Calculated properties

Task: estimate the r²SCAN result for hexagonal Ni6Ge2As [No. 189].
Answer: principal component of the electric field gradient at the germanium site 8.54 ×10²¹ V/m², Ge quadrupolar asymmetry parameter η_Q 0.00, magnitude of e²qQ/h at the Ge site 40.5 MHz, maximum germanium nuclear quadrupole resonance (NQR) frequency 6.75 MHz, principal component of the electric field gradient at the arsenic site -3.09 ×10²¹ V/m² and As quadrupolar asymmetry parameter η_Q 0.00

Q: What does r²SCAN give for EuGeSbO6 [P312]?
A: The principal component of the electric field gradient at the germanium site is 1.23 ×10²¹ V/m², the Ge quadrupolar asymmetry parameter η_Q is 0.12, the magnitude of e²qQ/h at the Ge site is 5.81 MHz, the maximum germanium nuclear quadrupole resonance (NQR) frequency is 0.967 MHz, the principal component of the electric field gradient at the antimony site is 4.41 ×10²¹ V/m² and the Sb quadrupolar asymmetry parameter η_Q is 0.02.